With BLYP, we obtain for Co6PtNi (P-6m2) a density of states within about 0.2 eV of the Fermi level of 0.693 states/eV per atom, a spin polarisation near the Fermi level of -52.80 % and a largest spin moment on one atom of 1.660 μB.